| Formula | Case | Method | Remark | Result |
|---|---|---|---|---|
| m-HfO₂ | Y_Hf-Si_Hf, charge 0, spin 1/2, about C1 symmetry, nucleus: O with 1 Si at 1.74 Å, 1 Hf at 2.24 Å and 1 Y at 2.77 Å, 2.13 Å from the atom with the most spin | HSE06 | a lower, rearranged state exists | site-projected net spin of p character (PAW sphere) 0.396 electrons |
| bare Ge(100), with buckled dimers (p(2×2)) | O atom (in MoO2; bonded to Mo) of the adsorbed product of the step MoO2Cl* → MoO2* + Cl* (earlier: MoO2Cl2 dissociates at its bond to Cl), coverage 0.78 per nm² | r2SCAN ΔSCF on r2SCAN+rVV10 geometries | its lab check passed, but had no case like this; the product may have lower forms; less sure, as electrons probably drifted into a level that the hole pulls down | binding energy E_b of the oxygen 1s level with respect to the vacuum level of the surface without adsorbates (calibrated to one measured line) 534.84 eV |
| amorphous oxide with a metal composition of In:Ga:Zn = 2:1:2 | O atom (bonded to 1 Ga and 3 Zn; 3.19 Å from the defect) at an O vacancy holding one H (charge -1; as H on metal; the missing O was bonded to 1 Ga and 3 Zn; nearest metals Zn at 1.7 Å, Ga at 2.1 Å, Zn at 2.5 Å, Zn at 2.8 Å and In at 2.8 Å) | r²SCAN | such values missed their lab check; a learned potential made the glass; it may ionize in a larger cell; metals trap two of the electrons, and in HSE06 such forms are almost never as stable as charge +1 | C_Q(¹⁷O) 4.12 MHz; η (EFG) 0.44 |
| pristine (101̄0) face of AlN | ordered monolayer of the carboxylic acid C13H23F3O2 (R-COOH → RCOO* + H*, R = 12,12,12-trifluorododecyl, H* on a surface anion), 2.59 molecules per nm², 2 per cell | rev-vdW-DF2 | this kind of calculation missed its lab check; such tilts were far too large | average chain tilt angle with respect to the surface normal 62 degrees |